{"compound": "Ni2TiMg", "space_group": "Fm-3m", "system": "(110) surface, ISPIN = 1", "method": "r2SCAN", "work function [eV]": 4.15}
{"compound": "Be7B2C3", "space_group": "P6_3mc", "system": "(10-10) surface", "method": "r2SCAN", "work function [eV]": 2.76}